| formula | symmetry | system | functional | result |
|---|---|---|---|---|
| MgZnSe2 | P3m1, no. 156 | +2.25% uniaxial strain along [11-20] | RPBE+D3 | electron effective mass m* 0.14 m_e |
| NbSiC2 | P63mc | - | DFT-PBEsol | ΔHf 0.13 eV per atom |